DFT results

1. TiMoTaC3 [P3m1]: HSE06 computed bandgap energy 0.00 eV